DFT results

At the r2SCAN with a full core hole level, an O atom (of a hydroxyl; neighbours Ga at 1.89 Å (which has 4 O), Zn at 2.03 Å (4 O); H at 0.999 Å; 1.0 Å from the defect) at interstitial H (charge +1; as a hydroxyl; nearest metals Ga at 2.4 Å, Zn at 2.4 Å, Zn at 2.5 Å, Zn at 2.9 Å and Zn at 3.0 Å) in amorphous Ga-Zn oxide (Ga:Zn = 1:2) (1 eV broadening, energy scale calibrated to ZnO's measured peak) (remark: such values missed their lab check; a learned potential made the glass; includes a lasting rearrangement of the glass) shows an O K-edge XANES onset energy at σ = 0.25 Mb of 533.42 eV, an O K-edge absorption centroid position in the 528–548 eV window of 539.57 eV and an O K-edge NEXAFS peak energy (sole peak) of 539.4 eV.